When RbK3Pd2P2 (Pm) is calculated with r2SCAN+rVV10, the d_NN(Pd–P) is 2.33 Å, the d_NN(K–P) is 3.27 Å, the closest K–K contact distance is 3.32 Å and the d_NN(Rb–K) is 3.34 Å. When Rb4ZnSi2O7 (P-1) is calculated with r2SCAN, the d_NN(Si–O) is 1.60 Å, the d_NN(Zn–O) is 2.01 Å and the d_NN(Rb–O) is 2.80 Å. When Mg4CuIn3 (P4/mmm) is calculated with r2SCAN, the d_NN(Mg–Cu) is 2.72 Å and the d_NN(Mg–In) is 3.15 Å. When Rb2NbOCl5 (I4mm) is calculated with r2SCAN+rVV10, the d_NN(Nb–O) is 1.72 Å, the d_NN(Nb–Cl) is 2.42 Å and the d_NN(Rb–Cl) is 3.44 Å. When NbFeB (Pmma) is calculated with r2SCAN, the closest B–B contact distance is 1.87 Å, the d_NN(Fe–B) is 2.16 Å and the d_NN(Nb–B) is 2.40 Å. When CsSrTmBr6 (P312) is calculated with r2SCAN+rVV10, the d_NN(Tm–Br) is 2.76 Å, the d_NN(Sr–Br) is 3.03 Å and the d_NN(Cs–Br) is 3.55 Å. We ran r2SCAN on La4Ni2Cu5 (P2/m) and found that its closest Ni–Ni contact distance is 2.37 Å, its closest Cu–Cu contact distance is 2.38 Å, its d_NN(Ni–Cu) is 2.42 Å, its d_NN(La–Ni) is 2.93 Å and its d_NN(La–Cu) is 2.98 Å. We ran r2SCAN+rVV10 on RbCrP2Se5S2 (C2) and found that its d_NN(P–S) is 2.02 Å, its d_NN(P–Se) is 2.19 Å, its d_NN(Cr–S) is 2.44 Å and its d_NN(Rb–S) is 3.50 Å. When CaBiCr2O8 (F222) is calculated with r2SCAN+U, the d_NN(Cr–O) is 1.66 Å, the d_NN(Bi–O) is 2.37 Å and the d_NN(Ca–O) is 2.39 Å. When Ti6Ir2In (C2/m) is calculated with r2SCAN, the d_NN(Ti–Ir) is 2.62 Å and the d_NN(Ti–In) is 2.83 Å. When MnAuAl (P4/mmm) is calculated with r2SCAN, the d_NN(Mn–Al) is 2.64 Å, the d_NN(Au–Al) is 2.72 Å and the d_NN(Mn–Au) is 2.83 Å. We ran r2SCAN on HfGeAs (P4/nmm) and found that its closest Ge–Ge contact distance is 2.59 Å and its d_NN(Hf–As) is 2.75 Å. We ran r2SCAN on TlPdF4 (C2/c) and found that its d_NN(Pd–F) is 1.94 Å and its d_NN(Tl–F) is 2.61 Å. We ran r2SCAN+rVV10 on Ag4SiTe5 (I4) and found that its d_NN(Si–Te) is 2.58 Å and its d_NN(Ag–Te) is 2.80 Å. When Ba8Ni2Rh (C2/m) is calculated with r2SCAN+rVV10, the closest Ni–Ni contact distance is 2.28 Å, the d_NN(Ba–Rh) is 2.98 Å and the d_NN(Ba–Ni) is 3.00 Å. When LiBa2PtO6 (Fm-3m) is calculated with r2SCAN, the d_NN(Pt–O) is 1.92 Å, the d_NN(Li–O) is 2.13 Å and the d_NN(Ba–O) is 2.87 Å.